Calculated properties

Task: estimate the TM result for AlB2-type yttrium diboride.
Answer: density of states within about 0.4 eV of the Fermi level 0.336 states/eV per atom